an adlayer of Cp on Pt(111) (1.69 nm² cell) was studied in rev-vdW-DF2 (remark: not checked against measurements; lies above a mixture of thinner and denser layers in rev-vdW-DF2), where its E<sub>f</sub> per adsorbate at 3.5 nm⁻² (average, referenced to CH<sub>4</sub>(g) and H<sub>2</sub>(g)) equals 4.91 eV.
Within optB88-vdW//rev-vdW-DF2, atomic boron adsorbed as a layer on Ni(111) (0.85 nm² cell) (remark: not checked against measurements) is found to have an E<sub>f</sub> per adsorbate at 1.2 nm⁻² (average, referenced to BH<sub>3</sub>(g) and H<sub>2</sub>(g)) of -0.95 eV and an E<sub>f</sub> per adsorbate at 23.6 nm⁻² (average, referenced to BH<sub>3</sub>(g) and H<sub>2</sub>(g)) of -0.95 eV.
an adsorbed layer of CH<sub>3</sub>O on Al-terminated Al<sub>3</sub>Ta(110) (1.4 nm² cell) was studied in rev-vdW-DF2 (remark: not checked against measurements; the surface itself rearranges; may be far too high, as forms that rebuild the surface were set aside), where its mean energy of formation per adspecies at a surface density of 11.5 nm⁻², relative to CH<sub>4</sub>(g), H<sub>2</sub>O(g) and H<sub>2</sub>(g) equals 0.00 eV and its mean energy of formation per adspecies at a surface density of 12.9 nm⁻², relative to CH<sub>4</sub>(g), H<sub>2</sub>O(g) and H<sub>2</sub>(g) equals 0.15 eV.
(CH<sub>3</sub>)<sub>3</sub>CN/Mo(111) (1.55 nm² cell) was studied in RPBE//rev-vdW-DF2 (remark: not checked against measurements; the surface itself rearranges; a forced packing, past saturation), where its mean energy of formation per adspecies at a surface density of 5.2 nm⁻², relative to CH<sub>4</sub>(g), NH<sub>3</sub>(g) and H<sub>2</sub>(g) equals 5.30 eV.
Within r2SCAN+rVV10//rev-vdW-DF2, an adlayer of TaCp on Si-terminated TaSi2(10-12) (2.04 nm² cell) (remark: not checked against measurements; the surface itself rearranges) is found to have a ΔE<sub>f</sub> per adsorbate at 2.0 nm^-2 vs. Ta(s), CH<sub>4</sub>(g), H<sub>2</sub>(g), mean of 4.20 eV, a ΔE<sub>f</sub> per adsorbate at 2.5 nm^-2 vs. Ta(s), CH<sub>4</sub>(g), H<sub>2</sub>(g), mean of 4.30 eV, a ΔE<sub>f</sub> per adsorbate at 2.9 nm^-2 vs. Ta(s), CH<sub>4</sub>(g), H<sub>2</sub>(g), mean of 4.46 eV and a ΔE<sub>f</sub> per adsorbate at 3.4 nm^-2 vs. Ta(s), CH<sub>4</sub>(g), H<sub>2</sub>(g), mean of 4.67 eV.
Within r2SCAN+rVV10//rev-vdW-DF2, HCOO/Ru(10-15) (1.35 nm² cell) is found to have a mean energy of formation per adspecies at a surface density of 0.7 nm⁻², relative to H<sub>2</sub>O(g), CH<sub>4</sub>(g) and H<sub>2</sub>(g) of 0.09 eV, a mean energy of formation per adspecies at a surface density of 3.0 nm⁻², relative to H<sub>2</sub>O(g), CH<sub>4</sub>(g) and H<sub>2</sub>(g) of 0.24 eV, a mean energy of formation per adspecies at a surface density of 4.4 nm⁻², relative to H<sub>2</sub>O(g), CH<sub>4</sub>(g) and H<sub>2</sub>(g) of 0.33 eV, a mean energy of formation per adspecies at a surface density of 5.9 nm⁻², relative to H<sub>2</sub>O(g), CH<sub>4</sub>(g) and H<sub>2</sub>(g) of 0.43 eV, a mean energy of formation per adspecies at a surface density of 6.6 nm⁻², relative to H<sub>2</sub>O(g), CH<sub>4</sub>(g) and H<sub>2</sub>(g) of 0.55 eV and a mean energy of formation per adspecies at a surface density of 7.4 nm⁻², relative to H<sub>2</sub>O(g), CH<sub>4</sub>(g) and H<sub>2</sub>(g) of 0.64 eV.
Within rev-vdW-DF2, a layer of adsorbed acetylacetonate ligands on the Al/Co-terminated CoAl(110) surface (0.91 nm² cell, acac: acetylacetonate) (remark: not checked against measurements; a forced packing, past saturation) is found to have a mean energy of formation per adspecies at a surface density of 4.4 nm⁻², relative to CH<sub>4</sub>(g), H<sub>2</sub>O(g) and H<sub>2</sub>(g) of 4.62 eV.
Within optB88-vdW//rev-vdW-DF2, Si-terminated hexagonal MoSi<sub>2</sub>(10-11) covered with atomic oxygen (1.07 nm² cell) (remark: not checked against measurements; the surface itself rearranges; at best metastable in rev-vdW-DF2; lies above a mixture of thinner and denser layers in rev-vdW-DF2; may be far too high, as forms that rebuild the surface were set aside) is found to have an average formation energy per adsorbed species at 16.9 per square nanometre, relative to O<sub>2</sub> in the gas phase of -3.67 eV.